Simulation summary

| crystal | symmetry | method | result |
|---|---|---|---|
| triclinic C14H34CuN4O18S2 | P-1, no. 2 | r2SCAN+rVV10 | electron density of states mass 15 m_e; effective density of conduction states at 300 K 1.5e+21 per cm³; distance to the next conduction band of its spin 1.75 eV; distance to the conduction bottom of the other spin 1.75 eV; hole density of states mass 12 m_e; effective density of valence states at 300 K 1e+21 per cm³ |
| rhombohedral NaPuTeSe | R3m, no. 160 | r2SCAN+rVV10 | electron density of states mass 14 m_e; effective density of conduction states at 300 K 1.3e+21 per cm³; distance to the next conduction band of its spin 0.00 eV; distance to the conduction bottom of the other spin 1.21 eV; hole mass 0.71 m_e; hole density of states mass 0.90 m_e |
| orthorhombic BaLa2O4 | Pnma, no. 62 | DFT-r2SCAN | electron density of states mass 0.92 m_e; effective density of conduction states at 300 K 2.2e+19 per cm³; distance to the next conduction band 0.25 eV; hole mass 4.2 m_e; hole density of states mass 7.4 m_e; effective density of valence states at 300 K 5.1e+20 per cm³ |
| K2CdI2Br2 | Ama2 | r2SCAN+rVV10 | electron density of states mass 0.46 m_e; effective density of conduction states at 300 K 7.7e+18 per cm³; distance to the next conduction band 0.78 eV; hole mass 5.7 m_e; hole density of states mass 9.4 m_e; effective density of valence states at 300 K 7.2e+20 per cm³ |
| K3NdBi2Se6 | C2/m | r2SCAN+rVV10 | electron density of states mass 0.93 m_e; effective density of conduction states at 300 K 2.2e+19 per cm³; distance to the next conduction band 0.74 eV; hole mass 1.0 m_e; hole density of states mass 5.5 m_e; effective density of valence states at 300 K 3.3e+20 per cm³ |
| Tb2DyYN4 | P2/m | DFT-r2SCAN | electron density of states mass 0.56 m_e; effective density of conduction states at 300 K 1e+19 per cm³; distance to the next conduction band 0.00 eV; hole mass 0.49 m_e; hole density of states mass 1.2 m_e; effective density of valence states at 300 K 3.2e+19 per cm³ |
| LiMgInCl6 | P-31c | DFT-r2SCAN | electron density of states mass 0.88 m_e; effective density of conduction states at 300 K 2.1e+19 per cm³; distance to the next conduction band 0.15 eV; hole mass 4.0 m_e; hole density of states mass 8.2 m_e; effective density of valence states at 300 K 5.9e+20 per cm³ |
| CaGeP2 | I-42d | DFT-r2SCAN | electron density of states mass 1.4 m_e; effective density of conduction states at 300 K 4e+19 per cm³; distance to the next conduction band 0.14 eV; hole mass 0.43 m_e; hole density of states mass 0.47 m_e; effective density of valence states at 300 K 8.1e+18 per cm³ |
| tetragonal LiBrF4 | I-4, no. 82 | DFT-r2SCAN | electron density of states mass 4.2 m_e; effective density of conduction states at 300 K 2.2e+20 per cm³; distance to the next conduction band 0.36 eV; hole mass 5.4 m_e; hole density of states mass 5.5 m_e; effective density of valence states at 300 K 3.2e+20 per cm³ |
| rhombohedral FrPbAs | R3m, no. 160 | r2SCAN+rVV10 | electron density of states mass 0.70 m_e; effective density of conduction states at 300 K 1.5e+19 per cm³; distance to the next conduction band 1.24 eV; hole mass 0.38 m_e; hole density of states mass 1.5 m_e; effective density of valence states at 300 K 4.4e+19 per cm³ |
| EuIBr | Pnma | r2SCAN+rVV10 | electron density of states mass 0.32 m_e; effective density of conduction states at 300 K 4.5e+18 per cm³; distance to the next conduction band of its spin 0.61 eV; distance to the conduction bottom of the other spin 0.44 eV; hole density of states mass 43 m_e; effective density of valence states at 300 K 7.1e+21 per cm³ |
| hexagonal perovskite Ba5Nb4O15 | - | DFT-r2SCAN | electron density of states mass 1.7 m_e; effective density of conduction states at 300 K 5.6e+19 per cm³; distance to the next conduction band 0.04 eV; hole mass 5.3 m_e; hole density of states mass 9.1 m_e; effective density of valence states at 300 K 6.9e+20 per cm³ |
| monoclinic C10H14MnO12 | C2/c, no. 15 | r2SCAN+U+rVV10 | electron density of states mass 13 m_e; effective density of conduction states at 300 K 1.1e+21 per cm³; distance to the next conduction band of its spin 0.00 eV; distance to the conduction bottom of the other spin 0.00 eV; hole mass 19 m_e; hole density of states mass 8.6 m_e |
| orthorhombic SrCa(CO3)2 | Pmc21, no. 26 | DFT-r2SCAN | electron density of states mass 1.3 m_e; effective density of conduction states at 300 K 3.7e+19 per cm³; distance to the next conduction band 0.08 eV; hole mass 4.5 m_e; hole density of states mass 8.1 m_e; effective density of valence states at 300 K 5.8e+20 per cm³ |
| triclinic MgTaV2O6 | P1, no. 1 | r2SCAN+U | electron density of states mass 17 m_e; effective density of conduction states at 300 K 1.8e+21 per cm³; distance to the next conduction band of its spin 0.93 eV; hole mass 11 m_e; hole density of states mass 12 m_e; effective density of valence states at 300 K 1.1e+21 per cm³ |
| tetragonal MnIn2F4 | I4/mmm, no. 139 | r2SCAN+U | electron density of states mass 1.1 m_e; effective density of conduction states at 300 K 2.7e+19 per cm³; distance to the next conduction band of its spin 0.10 eV; hole mass 5.1 m_e; hole density of states mass 9.7 m_e; effective density of valence states at 300 K 7.6e+20 per cm³ |